Calculated properties

Within r2SCAN+rVV10, RhInSb2 [#14] is found to have a net magnetization of 0.00 μB per atom.

Co4Ge5 [#116] (double counting: fixed, bands: r2scan, kelvin: 600) was studied in r2SCAN+DMFT at 600 K with a fixed double counting, paramagnetic, where its DMFT-calculated electronic gap of the paramagnet equals 0.0 eV, its mass enhancement m*/m from DFT+DMFT equals 1.29, its largest screened local moment along one axis from paramagnetic DMFT equals 0.07 Bohr magnetons and its maximum DMFT instantaneous local moment √⟨m_z²⟩ equals 1.38 Bohr magnetons.

rocksaline MgWN2 was studied in AFQMC on the volume (with the RPA's size correction and r2SCAN's curve), where its volume from auxiliary-field quantum Monte Carlo equals 9.66 Å^3/atom and its B_AFQMC equals 292 GPa.

VCr2C [#63] was studied in DFT (r2SCAN), where its crystal density equals 7.03 g/cm^3, its decomposition energy ΔEd (compound minus competing phases) equals 199 meV/atom, its crystal binding energy relative to isolated atoms equals 4.92 eV atom⁻¹ and its D(EF) equals 0.72 per eV per atom.